Calculated properties

ZnHg2Mg2S5 [Cm] was studied in r2SCAN, where its a-axis length equals 13.35 Å, its unit-cell parameter b equals 4.029 Å, its lattice constant c equals 9.895 Å, its density equals 4.831 g/cm³, its average nearest-neighbor distance equals 2.425 Å and its lattice parameter β (conventional cell) equals 119.2 deg.
Within PBEsol, IrLaYSr2 [P4/mmm] is found to have a compression modulus of 38 GPa.
AlAuSeTe [I2_12_12_1] was studied in r2SCAN, where its hole conductivity effective mass (directional harmonic mean) equals 0.262 m_0.
Within r2SCAN, KSrBiI6 [P312] is found to have a lowest optical phonon frequency at Γ (imaginary shown as negative) of 11.87 cm⁻¹, an average ε_∞ of 3.710, a mean long-wavelength refractive index of 1.926 and an extraordinary minus ordinary refractive index of -0.087.
Within PET-MAD-S 1.6 (machine-learned potential), RuWVTa [P4mm] (under uniaxial strain of -4.5% in the [110] direction) is found to have a strain energy per atom of 24.62 meV per atom and a stress along the uniaxial loading direction (positive for tension) of -11.56 GPa.
manganese disilicide (MnSi2) [P6_422] was studied in PBEsol, where its transverse acoustic velocity v_T in polycrystalline form equals 4.471 km/s and its θ_D^el equals 657.6 K.
Within LDA, Ta4Ni3 [P6/mmm] is found to have a mean atomic volume of 14.0 Å³ per atom.
Ga3NAs2 [P3m1] (at 6 GPa) was studied in PBEsol (remark: doubtful), where its basal-plane resistivity due to electron-phonon scattering at 300 K equals 56.84 μΩ cm, its c-axis electron-phonon resistivity at 300 K equals 133.4 μΩ cm, its electron-phonon coupling constant λ equals 0.183 and its electron mean free path at 300 K equals 11.94 nm.
InZnBa2 [Fm-3m] was studied in PBEsol, where its mean atomic volume equals 34.4 Å³ per atom.
Within r2SCAN+rVV10, WTiS2Te2 [P-6m2] (under uniaxial strain of -2% in the [11-20] direction) (remark: doubtful) is found to have a magnetic moment of 0.04 μB/atom.
Within HSE06, Pb3Mo2Sb [Fmm2] (remark: without LO-TO splitting) is found to have a top zone-centre optical mode of 208 cm⁻¹.
Within TPSS, AcCsSe2 [P6_3/mmc] is found to have a theoretical smallest valence-to-conduction band gap at the same k-point of 2.764 eV.